crystal	symmetry	system	theory	remark	result
Ti3MoC4	R-3m	-	mBEEF	-	N(E) within ~0.4 eV of E_F 0.275 states/eV per atom
AgRhAl4Cu4	P4/m	-	HSE06	-	N(E) within ~0.4 eV of E_F 0.200 states/eV per atom
Sc5Si3	P63/mcm	-	vdW-DF-C09	-	N(E) within ~0.4 eV of E_F 0.687 states/eV per atom
MgLaNi4	F-43m	neutral La vacancy, calculated in a cell of 24 atoms	PBEsol	-	N(E) within ~0.4 eV of E_F 0.974 states/eV per atom
Y3Fe2Co6Ni	C2/m	neutral Fe vacancy, calculated in a cell of 36 atoms	PBEsol	doubtful: it relaxed to a cell whose proportions differ from the given one's by over 8%	N(E) within ~0.4 eV of E_F 1.220 states/eV per atom; spin polarisation in the vicinity of the Fermi level -44.54 %; total magnetic moment per cell 29.73 Bohr magnetons; largest local spin magnetic moment μ_spin 2.412 Bohr magnetons
Ta2Si	I4/mcm	Si-site In, 25% In doping	HSE06	-	N(E) within ~0.4 eV of E_F 0.432 states/eV per atom
LaOs2B2	Fddd	neutral B vacancy, calculated in a cell of 30 atoms	r²SCAN+SOC	-	N(E) within ~0.4 eV of E_F 0.469 states/eV per atom
Pd2P	Cmc21	-	HISS	-	N(E) within ~0.4 eV of E_F 0.223 states/eV per atom
NbVC	C2/m	neutral Nb-on-V antisite, 36-atom cell	r²SCAN+SOC	-	N(E) within ~0.4 eV of E_F 0.513 states/eV per atom
RhCu4	I4/m	neutral O interstitial, calculated in a cell of 30 atoms	HSE06	-	N(E) within ~0.4 eV of E_F 0.289 states/eV per atom
AuCu2Sn	Amm2	-	SCAN	-	N(E) within ~0.4 eV of E_F 0.267 states/eV per atom
Au5Ag3In6Sn2	Pmm2	neutral Sn vacancy (next to 1 Ag and 6 Au), calculated in a cell of 32 atoms	r2SCAN	doubtful	N(E) within ~0.4 eV of E_F 0.345 states/eV per atom
Y3Zn2Si4	C2/m	neutral Y-on-Zn antisite, 27-atom cell	HSE06	-	N(E) within ~0.4 eV of E_F 0.280 states/eV per atom
oP10-FeB4	-	Fe-site Ni, 1/8 substitution	rev-vdW-DF2	-	N(E) within ~0.4 eV of E_F 0.358 states/eV per atom
Nb6WRh	I4/mmm	-	HSE06	-	N(E) within ~0.4 eV of E_F 0.577 states/eV per atom
V3Ga2N	P4132	B substituting for N, 1 in 4	r²SCAN-L	-	N(E) within ~0.4 eV of E_F 0.581 states/eV per atom
Ta2AlC MAX phase	P63/mmc	Al-site Be, 25% Be doping	TM	-	N(E) within ~0.4 eV of E_F 0.352 states/eV per atom
Co4Si5	P21/m	Co-site Ru (site 1 of 4), 1/16 substitution	PBEsol	-	N(E) within ~0.4 eV of E_F 0.417 states/eV per atom
Ti3PdPt2Ge2Si	Amm2	-	r²SCAN-L	doubtful: the average over energy may be far from the value at the Fermi level itself, and can even change the other way	N(E) within ~0.4 eV of E_F 0.656 states/eV per atom
WMn4Ru	F-43m	Hf substituting for W, 1 in 4	r²SCAN+rVV10	doubtful: the average over energy may be far from the value at the Fermi level itself, and can even change the other way	N(E) within ~0.4 eV of E_F 1.062 states/eV per atom
Ni5Si	Pmmn	-	HSE06	-	N(E) within ~0.4 eV of E_F 0.279 states/eV per atom; spin polarisation in the vicinity of the Fermi level -27.73 %; largest local spin magnetic moment μ_spin 0.797 Bohr magnetons
In5Sn2Bi4	P2/m	-	HSE06	-	N(E) within ~0.4 eV of E_F 0.433 states/eV per atom
Hf4InTe8	R-3m	neutral Te self-interstitial, calculated in a cell of 52 atoms	SCAN+rVV10	-	N(E) within ~0.4 eV of E_F 0.335 states/eV per atom
SrPd2As2P2	Immm	-	PBEsol	-	N(E) within ~0.4 eV of E_F 0.287 states/eV per atom; arithmetic mean of the Voigt and Reuss shear moduli 22.23 GPa; polycrystalline Young's modulus (Hill) 61.64 GPa; frequency of the highest optical mode at Γ in the computed cell 418.9 cm^-1; VRH Poisson's ratio 0.386; polycrystalline P-wave velocity 4.532 km s⁻¹
Hf2Zr2MoC5	R3m	-	HSEsol	-	N(E) within ~0.4 eV of E_F 0.165 states/eV per atom
LaTa2Ir2	I4/mmm	Ir-site Co, 1/10 substitution	r²SCAN+rVV10+SOC	-	N(E) within ~0.4 eV of E_F 0.592 states/eV per atom
NbAuAl2	P4/mmm	-	LDA	-	N(E) within ~0.4 eV of E_F 0.399 states/eV per atom
MoIr3O8	R-3	-	LDA	-	N(E) within ~0.4 eV of E_F 0.384 states/eV per atom
MoCo	Pmma	-	optB88-vdW	-	N(E) within ~0.4 eV of E_F 1.008 states/eV per atom
Co4W2Si3Ge	Amm2	-	PBEsol	-	N(E) within ~0.4 eV of E_F 0.748 states/eV per atom; arithmetic mean of the Voigt and Reuss shear moduli 75.43 GPa; polycrystalline Young's modulus (Hill) 204.3 GPa; frequency of the highest optical mode at Γ in the computed cell 562.4 cm^-1; alloy formation enthalpy from the I4/mmm parent compounds Co2WSi2 and Co2WGe2 1.525 meV per atom; VRH Poisson's ratio 0.354
Ta4AuC3	P63/mmc	C-site B (site 2 of 2), 16.7% B doping	HSE06	-	N(E) within ~0.4 eV of E_F 0.325 states/eV per atom
Ru2CoNi3Al6	P3m1	neutral Co vacancy, 48-atom cell	r2SCAN	-	N(E) within ~0.4 eV of E_F 0.450 states/eV per atom